Computed values

At the r2SCAN level, Ti2IrCu [P4/mmm] shows a calculated band gap including spin-orbit coupling of 0.00 eV.